crystal  space group  case  theory  remark  result
rhombohedral aluminum gallium tin iodide AlGaSnI6  No. 146  -0.5% uniaxial strain parallel to [1-100]  r²SCAN+D3(BJ)  -  minimum optical phonon frequency ω_min at the Γ point (imaginary modes negative) 22.11 1/cm
cubic yttrium aluminum oxide Y6Al2O  No. 225  -  SevenNet-l3i5 (machine-learned potential)  -  minimum optical phonon frequency ω_min at the Γ point (imaginary modes negative) -75.10 1/cm
L12 TaCo3  -  (001)-plane biaxial strain: +1.5%  vdW-DF-cx  -  minimum optical phonon frequency ω_min at the Γ point (imaginary modes negative) 163.1 1/cm
hexagonal intermetallic ZnTi5  No. 187  -  DFT-PBEsol  -  minimum optical phonon frequency ω_min at the Γ point (imaginary modes negative) 42.56 1/cm; e-ph resistivity at 300 K (I ∥ ab) 51.77 μΩ-cm; e-ph resistivity at 300 K (I ∥ c) 121.9 μΩ-cm; electron-phonon coupling constant λ 0.538; 300 K electron mean free path 2.354 nm
trigonal ordered Ga0.625Al0.375P0.625As0.375  No. 156  -  DFT (r2SCAN)  -  minimum optical phonon frequency ω_min at the Γ point (imaginary modes negative) 35.68 1/cm; average κL at 300 K 39.33 W/m·K; lattice thermal conductivity κ⊥ (normal to c) at 300 K 46.94 W/m·K; directionally averaged lattice thermal conductivity at 300 K without isotope scattering 40.28 W/m·K
tetragonal calcium gallium nitride Ca3GaN3  No. 123  -  hybrid DFT (HSE06)  -  minimum optical phonon frequency ω_min at the Γ point (imaginary modes negative) 111.5 1/cm
Heusler ScPd2In  No. 225  -  hybrid DFT (HSE06)  -  minimum optical phonon frequency ω_min at the Γ point (imaginary modes negative) 90.34 1/cm
rhombohedral ordered Cd0.5Hg0.5S  No. 160  4.5 GPa  Stillinger-Weber (force field)  -  minimum optical phonon frequency ω_min at the Γ point (imaginary modes negative) 45.05 1/cm
monoclinic LaSeO3F  No. 11  -  hybrid DFT (HSE06)  -  minimum optical phonon frequency ω_min at the Γ point (imaginary modes negative) 38.88 1/cm
fct CoPt  -  under uniaxial strain of +2% in the [001] direction, other dimensions fixed  MEAM (force field)  -  minimum optical phonon frequency ω_min at the Γ point (imaginary modes negative) 167.5 1/cm
SrAlF6  Fm-3m  -  DFT (r2SCAN)  -  minimum optical phonon frequency ω_min at the Γ point (imaginary modes negative) 24.78 1/cm
Ni4Mg3In5  P-43m  on the lattice of Pt4Mg3In5  PET-OMat-S (machine-learned potential)  -  minimum optical phonon frequency ω_min at the Γ point (imaginary modes negative) 64.39 1/cm
cubic ZrAl3  -  6 GPa  DFT (LDA)  -  minimum optical phonon frequency ω_min at the Γ point (imaginary modes negative) 233.7 1/cm
CuAu-ordered CuInS2  -  (001)-plane biaxial strain: +1%  WC  -  minimum optical phonon frequency ω_min at the Γ point (imaginary modes negative) 63.60 1/cm
trigonal Mg2SeBr2  No. 164  -  rev-vdW-DF2  -  minimum optical phonon frequency ω_min at the Γ point (imaginary modes negative) 63.98 1/cm; average κL at 300 K 3.542 W/m·K; lattice thermal conductivity κ⊥ (normal to c) at 300 K 4.865 W/m·K; c-axis phonon thermal conductivity κph at T = 300 K 0.894 W/m·K; directionally averaged lattice thermal conductivity at 300 K without isotope scattering 3.579 W/m·K
Ga2Al2N3P  Cmm2  -  DFT (r2SCAN)  -  minimum optical phonon frequency ω_min at the Γ point (imaginary modes negative) 154.9 1/cm
cubic cobalt palladium arsenide CoPdAs  No. 216  -  hybrid DFT (HSE06)  doubtful: a missing or small moment may come from starting with too little spin, or none  minimum optical phonon frequency ω_min at the Γ point (imaginary modes negative) 211.2 1/cm
orthorhombic intermetallic NiAuIn  No. 74  -  PET-OMat-S (machine-learned potential)  -  minimum optical phonon frequency ω_min at the Γ point (imaginary modes negative) 19.26 1/cm
tetragonal vanadium phosphide VP  No. 109  -  hybrid DFT (HSE06)  -  minimum optical phonon frequency ω_min at the Γ point (imaginary modes negative) 240.3 1/cm
Heusler Co2MnGa  -  +3% uniaxial strain parallel to [111]  hybrid DFT (HSE06)  doubtful  minimum optical phonon frequency ω_min at the Γ point (imaginary modes negative) 155.1 1/cm
MgAgZn2  Cmmm  -  MACE-MPA-0 (machine-learned potential)  -  minimum optical phonon frequency ω_min at the Γ point (imaginary modes negative) 57.76 1/cm
tetragonal Cu2CdGeSe4  -  -  GAM  -  minimum optical phonon frequency ω_min at the Γ point (imaginary modes negative) 51.28 1/cm
orthorhombic strontium palladium hydride SrPdH4  No. 71  shear strain of +3% between the [001] and [100] directions  DFT-PBEsol  -  minimum optical phonon frequency ω_min at the Γ point (imaginary modes negative) 109.0 1/cm; orientationally averaged electronic relative permittivity εr,∞ 5.865; static refractive index n(0) averaged over directions 2.422
cubic intermetallic TaNi3  No. 221  -  EAM (force field)  -  minimum optical phonon frequency ω_min at the Γ point (imaginary modes negative) 157.1 1/cm